{"compound": "amorphous phase of InGaZnO4 (3 K/ps quench)", "system": "16 non-hydroxyl O atoms (those within 4 Å of the defect) at interstitial H (charge +1; as a hydroxyl; nearest metals Ga at 2.3 Å, In at 2.5 Å, In at 2.8 Å, In at 3.1 Å and Zn at 3.2 Å)", "method": "r²SCAN", "remark": "not checked against measurements; a learned potential made the glass; without the cell's charged background, about 0.2 eV higher per unit of positive charge", "initial-state contribution to the mean oxygen 1s binding-energy shift from the same atoms in the absence of the defect [eV]": 0.09}